Computed values

* orthorhombic Ge₂SeS [Pmc2₁], As dopant on a Ge site, site 2b at 0.5 0.36 0.25: HSE transition level (+/−) above E_v 0.98 eV, transition level (+/−) below E_c 0.57 eV
* triclinic Ti₃AtCl₇ [P1]: r2SCAN+U+rVV10 energy above hull (E_hull) 8 meV atom⁻¹, volumetric mass density 3.40 g/cm^3, ΔE_f with SOC -1.700 eV atom⁻¹
* orthorhombic Cs₂CrAs₂ [Ibam]: r2SCAN + spin-orbit coupling magnetocrystalline anisotropy energy per unit volume 0.13 MJ/m³, magnetocrystalline energy 0.14 meV per magnetic atom
* rhombohedral SbSiTe₃ [R3̄], Br dopant on a Te site: DD-RSH-CAM (remark: further charges may be stable) transition level (+/−) above E_v 0.74 eV, transition level (+/−) below E_c 0.15 eV